| crystal | symmetry | system | theory | atomic volume [Å^3/atom] |
|---|---|---|---|---|
| CaZn2AlSi | I-4m2 | - | r2SCAN | 18.1 |
| BaSrNb$_2$O$_6$ | Fm$\bar{3}$m | under 2.5 GPa pressure | HSE06 | 13.1 |